Simulation summary

Compound	Case	Method	Remark	Result
model SiOCH (amorphous SiO2, methylated, Si-CH3: 2.8/nm², OH: 1.4/nm²) after the step MoO2Br2 + O-H* → O-MoO2Br* + HBr	reaction MoO2Br* + H2 → MoHOBr(OH)*, 1.45 nm² cell, gas at 10 Pa	transition-state theory on optB88-vdW//r2SCAN+rVV10	not checked against measurements; one patch of a glass that a learned potential made; the slab may have a lower form; with estimated vibrations	log10 k_fwd (k_fwd in s⁻¹, adsorbed reactant) at 250 °C -6.2
amorphous TiO2 with 4.1×10¹⁴ OH/cm²	reaction O-H* + MoO2(acac)2 → O-MoO(OH)(acac)2* (MoO2(acac)2 = bis(acetylacetonato)dioxomolybdenum), 1.46 nm² cell, gas at 10 Pa	transition-state theory on optB88-vdW//r2SCAN+rVV10	r2SCAN+rVV10 missed its lab check on sticking probabilities; a higher saddle may lie on the way; a lower path may exist; a lower, reacted state exists; one patch of a glass that a learned potential made; with estimated vibrations	log10 k_fwd (k_fwd in s⁻¹, adsorbed reactant) at 250 °C 1.8
clean W(110)	reaction Mo(NtBu)2(NMe2)2 → Mo(NtBu)(NMe2)2* + NtBu* (Mo(NtBu)2(NMe2)2 = bis(tert-butylimido)bis(dimethylamido)molybdenum) at a full inhibitor layer of butanal (bound by butanal → C4H7O* + ½ H2; 4.0 per nm²), less one molecule per cell,, 1.48 nm² cell, gas at 10 Pa	transition-state theory on rev-vdW-DF2//r2SCAN+rVV10	not checked against measurements; an unconfirmed saddle; its electronic state is in doubt; with estimated vibrations	log10 k_fwd (k_fwd in s⁻¹, adsorbed reactant) at 250 °C -13.7
clean Ru(0001)	reaction [C6H15O3Si]* + Ru(tmm)(CO)3 → [C6H15O3Si]Ru(tmm)(CO)2* + CO (Ru(tmm)(CO)3 = tricarbonyl(trimethylenemethane)ruthenium) at a full inhibitor layer of trimethoxy(propyl)silane (bound by Si(nPr)(OMe)3 → SiC6H15O3* + ½ H2; 1.9 per nm²), 1.57 nm² cell, gas at 10 Pa	transition-state theory on optB88-vdW//r2SCAN+rVV10	not checked against measurements; an unconfirmed saddle; with estimated vibrations	log10 k_fwd (k_fwd in s⁻¹, adsorbed reactant) at 250 °C -4.2
amorphous Si3N4 with 4.3 NH2 and 4.3 NH per nm²	reaction [C2H3O2]* + Ru(EtCp)2 → EtCp* + [C2H3O2]Ru(EtCp) (Ru(EtCp)2 = bis(ethylcyclopentadienyl)ruthenium) at a full inhibitor layer of acetic acid (bound by AcOH + NH2* → C2H3O2* + NH3; 4.3 per nm²), less one molecule per cell,, 1.16 nm² cell, gas at 10 Pa	transition-state theory on ωB97M-V//r2SCAN+rVV10	not checked against measurements; from a constrained structure, not a true saddle; its edge-sharing tetrahedra may be unusually reactive; one patch of a glass that a learned potential made; the slab has a lower form; with estimated vibrations	log10 k_fwd (k_fwd in s⁻¹, adsorbed reactant) at 250 °C -40.0
amorphous Al2O3 with 7.2×10¹⁴ OH/cm²	reaction benzaldehyde → benzaldehyde* (bound by its C and its O), 1.11 nm² cell, gas at 10 Pa	transition-state theory on ωB97M-V//r2SCAN+rVV10	r2SCAN+rVV10 missed its lab check on sticking probabilities; one patch of a glass that a learned potential made; the slab has a lower form; with estimated vibrations	log10 k_fwd (k_fwd in s⁻¹, adsorbed reactant) at 250 °C 1.0
TiN(111) ending in a complete oxygen layer at the would-be nitrogen sites, with every third O atom bonded to H	reaction Mo(MeCp)(CO)2(NO) → Mo(MeCp)(CO)(NO)* + CO (Mo(MeCp)(CO)2(NO) = dicarbonyl(methylcyclopentadienyl)(nitrosyl)molybdenum), 0.93 nm² cell, gas at 10 Pa	transition-state theory on rev-vdW-DF2//r2SCAN+rVV10	this method missed its lab check on sticking probabilities; with estimated vibrations	log10 k_fwd (k_fwd in s⁻¹, adsorbed reactant) at 250 °C -4.7
hydroxylated m-ZrO2(-111), bridging OH coverage 4.5 nm⁻²	reaction O-H* + MoCl5 → O-MoCl4* + HCl at a full inhibitor layer of butanethiol (bound by BuSH + OH* → C4H9S* + H2O; 3.0 per nm²), 1.33 nm² cell, gas at 10 Pa	transition-state theory on optB88-vdW//r2SCAN+rVV10	not checked against measurements; from a constrained structure, not a true saddle; with estimated vibrations	log10 k_fwd (k_fwd in s⁻¹, adsorbed reactant) at 400 °C -0.3
amorphous HfO2 with 6.7×10¹⁴ OH/cm²	reaction O-H* + Ru(EtCp)(dmpd) → O-Ru(dmpd)* + EtCpH (Ru(EtCp)(dmpd) = (2,4-dimethylpentadienyl)(ethylcyclopentadienyl)ruthenium), 1.19 nm² cell, gas at 10 Pa	transition-state theory on HSE06-D3(BJ)//r2SCAN+rVV10	r2SCAN+rVV10 missed its lab check on sticking probabilities; crowded by its periodic images; one patch of a glass that a learned potential made; with estimated vibrations	log10 k_fwd (k_fwd in s⁻¹, adsorbed reactant) at 250 °C -10.3
clean Mo(110)	reaction Hacac → acac* + H* (by O-H scission; Hacac = acetylacetone (enol)), 1.12 nm² cell, gas at 10 Pa	transition-state theory on rev-vdW-DF2//r2SCAN+rVV10	this method missed its lab check on sticking probabilities; with estimated vibrations	log10 k_fwd (k_fwd in s⁻¹, adsorbed reactant) at 250 °C 8.1
clean Cu(111)	reaction AlMe2(OiPr) → AlMe(OiPr)* + Me* (AlMe2(OiPr) = isopropoxodimethylaluminium) at a full inhibitor layer of acetic acid (bound by AcOH → C2H3O2* + ½ H2; 6.7 per nm²), less one molecule per cell,, 1.48 nm² cell, gas at 10 Pa	transition-state theory on rev-vdW-DF2//r2SCAN+rVV10	not checked against measurements; an unconfirmed saddle; the inhibitors move aside, over an unknown barrier; with estimated vibrations	log10 k_fwd (k_fwd in s⁻¹, adsorbed reactant) at 250 °C 2.6
amorphous WO3 with 4.1 OH per nm² (a model of tungsten's native oxide)	reaction [C4H10O3P]* + Ru(tmm)(CO)3 → [C4H10O3P]Ru(tmm)(CO)2* + CO (Ru(tmm)(CO)3 = tricarbonyl(trimethylenemethane)ruthenium) at a full inhibitor layer of butylphosphonic acid (bound by BuPO3H2 + OH* → PC4H10O3* + H2O; 1.4 per nm²), 1.46 nm² cell, gas at 10 Pa	transition-state theory on optB88-vdW//r2SCAN+rVV10	not checked against measurements; from a constrained structure, not a true saddle; its electronic state is in doubt; may be too low, as electrons probably enter the slab's coarsely sampled conduction band; one patch of a glass that a learned potential made; with estimated vibrations	log10 k_fwd (k_fwd in s⁻¹, adsorbed reactant) at 250 °C -6.8